Computed values

* Co₈Ru (space group I4/mmm, No. 139): MACE-MPA-0 (machine-learned potential) E_form 0.08 eV/atom